Computed values

According to DD-r2SCAN + one-dimensional multiphonon theory with HSE06 coupling, interstitial F next to interstitial O in diamond cubic Si (Fd-3m) (net spin 1 μB at charge 0 and 0 μB at charge -1, in a metastable form at charge -1) (remark: one charge is never the lowest (negative U); one charge would lose its carrier to a band; such values missed their lab check badly, and real capture can be far faster) has an electron capture cross section by direct multiphonon emission at 300 K for the defect in charge state 0 of 5.8e-16 cm².
According to HISS + one-dimensional multiphonon theory with HSE06 coupling, Sc_Ga–F_N in GaN (net spin moment: 0 μB for charge +2, 1 μB for charge +1) (remark: one charge is never the lowest (negative U); one vibration describes it poorly; from an extrapolated curve; such values missed their lab check badly, and real capture can be far faster) has an electron capture cross section by direct multiphonon emission at 300 K for the defect in charge state +2 of 1.5e-13 cm².
At the DD-r2SCAN + one-dimensional multiphonon theory with HSE06 coupling level, H_i–Mg_Hf in HfO4Zr (Pc) (overall spin moment 1 μB when the defect charge is 0, 0 μB when it is -1, metastable arrangement when it is 0) (remark: one charge is never the lowest (negative U); the host also self-traps holes; from an extrapolated curve; near or past the s-wave limit, so it only shows fast capture; such values missed their lab check badly, and real capture can be far faster) shows a direct NMP hole capture cross section, 300 K, charge state -1 of 6.2e-13 cm².
At the r2SCAN + one-dimensional multiphonon theory with HSE06 coupling level, a Cd_Ge center in rutile GeO2 (P42/mnm) (net spin moment: 1 μB for charge -1, 0 μB for charge -2) (remark: other routes probably dominate; such values missed their lab check badly, and real capture can be far faster) shows an electron capture cross section by direct multiphonon emission at 300 K for the defect in charge state -1 of 1.2e-24 cm².
At the DD-r2SCAN + one-dimensional multiphonon theory with HSE06 coupling level, V_O–N_O in alpha-Al2O3 (R-3c) (overall spin moment 1 μB when the defect charge is +2, 0 μB when it is +1, metastable arrangement when it is +1) (remark: depends on where the coupling is taken; such values missed their lab check badly, and real capture can be far faster) shows a direct NMP hole capture cross section, 300 K, charge state +1 of 9.1e-21 cm².
At the HSE06 + one-dimensional multiphonon theory level, Ge on Si's site next to interstitial Na in alpha-quartz SiO2 (P3221) (net spin 1 μB at charge 0 and 0 μB at charge -1, in a metastable form at charge 0) (remark: it has rearranged away from the named sites; one charge is never the lowest (negative U); such values missed their lab check badly, and real capture can be far faster) shows an electron capture cross section by direct multiphonon emission at 300 K for the defect in charge state 0 of 2.5e-22 cm², an electron capture cross section by direct multiphonon emission at 150 K for the defect in charge state 0 of 3e-23 cm², an electron capture cross section by direct multiphonon emission at 450 K for the defect in charge state 0 of 2.6e-21 cm², an electron trapping coefficient at 300 K via direct multiphonon emission, trap charge state 0 prior to capture of 4.2e-15 cm³/s and a thermal activation energy of σ_n near 300 K, electron capture at q = 0 of 0.12 eV.
According to HISS + one-dimensional multiphonon theory with HSE06 coupling, H_i–C_O in bixbyite In2O3 (net spin moment: 1 μB for charge +2, 0 μB for charge +1) (remark: it has rearranged away from the named sites; one charge is never the lowest (negative U); other routes probably dominate; such values missed their lab check badly, and real capture can be far faster) has an electron capture cross section by direct multiphonon emission at 300 K for the defect in charge state +2 of 8.3e-15 cm².
According to HISS + one-dimensional multiphonon theory with HSE06 coupling, a C_Al center in AlN (overall spin moment 1 μB when the defect charge is -2, 0 μB when it is -3, metastable arrangement when it is -2) (remark: one charge is never the lowest (negative U); such values missed their lab check badly, and real capture can be far faster) has an electron capture cross section by direct multiphonon emission at 300 K for the defect in charge state -2 of 8.3e-21 cm².
According to HISS + one-dimensional multiphonon theory with HSE06 coupling, V_Ga–Zr_Ga in β-Ga2O3 (C2/m) (at Ga sites with 4 O neighbors (average 1.84 Å) and 4 O neighbors (average 1.84 Å), spin moment 2 μB in the +2 charge state and 1 μB in the +1 charge state) (remark: the same atoms are lower as another defect; one charge is never the lowest (negative U); the pair isn't bound at some charges; the carrier changes its orbital on the way; one vibration describes it poorly; other routes probably dominate; such values missed their lab check badly, and real capture can be far faster) has an electron capture cross section by direct multiphonon emission at 300 K for the defect in charge state +2 of 8e-18 cm².
According to r2SCAN + one-dimensional multiphonon theory with HSE06 coupling, As on Ga's site in CuAu-I ordered InGaAs2 (P-4m2) (net spin 1 μB at charge +1 and 0 μB at charge 0) (remark: one charge would lose its carrier to a band; other routes probably dominate; such values missed their lab check badly, and real capture can be far faster) has a direct NMP hole capture cross section, 300 K, charge state 0 of 4.7e-18 cm².
At the DD-r2SCAN + one-dimensional multiphonon theory with HSE06 coupling level, a Mg_Si center in β-CSi (net spin moment: 3 μB for charge +1, 2 μB for charge 0) (remark: from an extrapolated curve; other routes probably dominate; such values missed their lab check badly, and real capture can be far faster) shows an electron capture cross section by direct multiphonon emission at 300 K for the defect in charge state +1 of 2.2e-24 cm².
According to HISS + one-dimensional multiphonon theory with HSE06 coupling, V_Zn–Ga_Zn in OZn (net spin moment: 1 μB for charge 0, 0 μB for charge -1) (remark: such values missed their lab check badly, and real capture can be far faster) has an electron capture cross section by direct multiphonon emission at 300 K for the defect in charge state 0 of 2.2e-19 cm².
At the DD-r2SCAN + one-dimensional multiphonon theory with HSE06 coupling level, Hf_Si–Ge_Si in beta-N4Si3 (overall spin moment 1 μB when the defect charge is -1, 0 μB when it is -2, metastable arrangement when it is -2) (remark: one charge is never the lowest (negative U); such values missed their lab check badly, and real capture can be far faster) shows an electron capture cross section by direct multiphonon emission at 300 K for the defect in charge state -1 of 8e-17 cm².
At the HISS + one-dimensional multiphonon theory with HSE06 coupling level, a Cu_La center in A-type La2O3 (net spin moment: 0 μB for charge 0, 1 μB for charge -1) (remark: it has rearranged away from the named sites; the host also self-traps holes; other routes probably dominate; such values missed their lab check badly, and real capture can be far faster) shows a direct NMP hole capture cross section, 300 K, charge state -1 of 2.8e-15 cm².
At the HISS + one-dimensional multiphonon theory with HSE06 coupling level, a Cr_Mg center in MgO (net spin moment: 2 μB for charge +2, 3 μB for charge +1) (remark: the carrier changes its orbital on the way; from an extrapolated curve; other routes probably dominate; such values missed their lab check badly, and real capture can be far faster) shows a direct NMP hole capture cross section, 300 K, charge state +1 of 4.3e-23 cm².
According to r2SCAN + one-dimensional multiphonon theory with HSE06 coupling, a vanadium dopant on a Zr site in monoclinic O2Zr (net spin moment: 1 μB for charge 0, 2 μB for charge -1) (remark: the host also self-traps holes; from an extrapolated curve; other routes probably dominate; such values missed their lab check badly, and real capture can be far faster) has a direct NMP hole capture cross section, 300 K, charge state -1 of 7.2e-18 cm².
According to r2SCAN + one-dimensional multiphonon theory with HSE06 coupling, a Cr_Ti center in tetragonal O3SrTi (I4/mcm) (net spin moment: 1 μB for charge +1, 2 μB for charge 0) (remark: the carrier changes its orbital on the way; depends on the cell's size; may include a distortion of the host itself; other routes probably dominate; such values missed their lab check badly, and real capture can be far faster) has an electron capture cross section by direct multiphonon emission at 300 K for the defect in charge state +1 of 7.1e-17 cm².
According to HISS + one-dimensional multiphonon theory with HSE06 coupling, a Mg_Ti center in anatase O2Ti (net spin moment: 2 μB for charge +2, 1 μB for charge +1) (remark: the same atoms are lower as another defect; the host also self-traps holes; from an extrapolated curve; such values missed their lab check badly, and real capture can be far faster) has a direct NMP hole capture cross section, 300 K, charge state +1 of 1.3e-15 cm².
At the HISS + one-dimensional multiphonon theory with HSE06 coupling level, V_C–N_C in cubic diamond (C) (net spin moment: 2 μB for charge -1, 1 μB for charge -2) (remark: from an extrapolated curve; other routes probably dominate; such values missed their lab check badly, and real capture can be far faster) shows an electron capture cross section by direct multiphonon emission at 300 K for the defect in charge state -1 of 3.9e-21 cm².
According to HSE06 + one-dimensional multiphonon theory, Li_Zn–Li_Zn in GaInO4Zn (P2/m) (no cation disorder, net spin moment per supercell 1 μB in charge state +1 and 0 μB in charge state 0) (remark: the carrier changes its orbital on the way; other routes probably dominate; such values missed their lab check badly, and real capture can be far faster) has an electron capture cross section by direct multiphonon emission at 300 K for the defect in charge state +1 of 2e-20 cm², an electron capture cross section by direct multiphonon emission at 150 K for the defect in charge state +1 of 1.5e-21 cm², an electron capture cross section by direct multiphonon emission at 450 K for the defect in charge state +1 of 1.8e-19 cm², an electron trapping coefficient at 300 K via direct multiphonon emission, trap charge state +1 prior to capture of 4.6e-13 cm³/s and a thermal activation energy of σ_n near 300 K, electron capture at q = +1 of 0.13 eV.
At the HISS + one-dimensional multiphonon theory with HSE06 coupling level, a Sb_Ga center in GaSb (net spin moment: 0 μB for charge +2, 1 μB for charge +1) (remark: from an extrapolated curve; other routes probably dominate; such values missed their lab check badly, and real capture can be far faster) shows an electron capture cross section by direct multiphonon emission at 300 K for the defect in charge state +2 of 1e-21 cm².
According to DD-r2SCAN + one-dimensional multiphonon theory with HSE06 coupling, Zr on Y's site in cubic Y2O3 (Ia-3) (on the Y site with 6 O neighbours at a mean 2.28 Å, net spin 0 μB at charge +1 and 1 μB at charge 0, in a metastable form at charge +1) (remark: from an extrapolated curve; near or past the s-wave limit, so it only shows fast capture; such values missed their lab check badly, and real capture can be far faster) has an electron capture cross section by direct multiphonon emission at 300 K for the defect in charge state +1 of 4.4e-13 cm².
According to HISS + one-dimensional multiphonon theory with HSE06 coupling, H_i–In_Hf in baddeleyite-type HfO2 (net spin moment: 0 μB for charge 0, 1 μB for charge -1) (remark: one charge is never the lowest (negative U); from an extrapolated curve; such values missed their lab check badly, and real capture can be far faster) has an electron capture cross section by direct multiphonon emission at 300 K for the defect in charge state 0 of 1.5e-16 cm².
At the DD-r2SCAN + one-dimensional multiphonon theory with HSE06 coupling level, Os on Sn's site in rutile SnO2 (P42/mnm) (net spin 0 μB at charge +2 and 1 μB at charge +1, in a metastable form at charge +1) (remark: a lower electronic state was found; other routes probably dominate; depends on where the coupling is taken; such values missed their lab check badly, and real capture can be far faster) shows an electron capture cross section by direct multiphonon emission at 300 K for the defect in charge state +2 of 3.4e-24 cm².